Within r2SCAN+rVV10, C29H32N4O4 (I-4) is found to have an electron effective mass of 9.90 m_e.

Ba2Ca2Bi2S (I4/mmm, #139) was studied in r2SCAN + spin-orbit coupling, where its valence spin splitting equals 0.00 meV, its valence spin splitting coefficient α equals 0.00 eV Å, its conduction spin splitting equals 0.00 meV and its conduction spin splitting coefficient α equals 0.00 eV Å.